NaSr2InI6 (space group R3) by GGA-PBEsol → elastic Debye temperature 94.19 K